{"compound": "α-cristobalite SiO2(101) surface with a single-silanol density of 4.9 nm⁻²", "system": "reaction O-Sb(NMe2)2* + H2S → O-Sb(NMe2)(SH)* + HNMe2 (co-reactant's ligand exchange; following O-H* + Sb(NMe2)3 → O-Sb(NMe2)2* + HNMe2; the grafted Sb is bonded to one O of the surface), lateral cell area of 1.63 nm²", "method": "transition-state theory on ωB97M-V//r2SCAN+rVV10 with a CCSD(T) cluster correction", "remark": "r2SCAN+rVV10 missed its lab check on barriers", "decadic logarithm of the rate per available site in 1/s, from the gas phase over the barrier, at 1 Torr and 100 °C": 1.0, "decadic logarithm of the rate per available site in 1/s, from the gas phase over the barrier, at 1 Torr and 200 °C": 1.2, "decadic logarithm of the rate per available site in 1/s, from the gas phase over the barrier, at 1 Torr and 300 °C": 1.3, "decadic logarithm of the rate per available site in 1/s, from the gas phase over the barrier, at 1 Torr and 400 °C": 1.4, "log10 k (s⁻¹) for barrier crossing from the adsorbed state, 100 °C": 6.9, "log10 k (s⁻¹) for barrier crossing from the adsorbed state, 200 °C": 7.9}
{"compound": "Ge(110) surface with each topmost Ge atom bonded to one H atom", "system": "etch step (*Ge)(*GeH)2Ge(OCH3) + H2O(g) → (*Ge)(*GeH)Ge(OCH3)(OH) + *GeH2 (H2O breaking the Ge-Ge chain bond), 1.36 nm² slab model", "method": "transition-state theory on RPBE//r2SCAN+rVV10", "remark": "r2SCAN+rVV10 missed its lab check on barriers", "log base 10 of the number of barrier crossings per second per open site from the gas at 25 °C and 1 Torr": -38.0, "log base 10 of the number of barrier crossings per second per open site from the gas at 250 °C and 1 Torr": -20.6, "log base 10 of the number of barrier crossings per second per open site from the gas at 600 °C and 1 Torr": -11.3}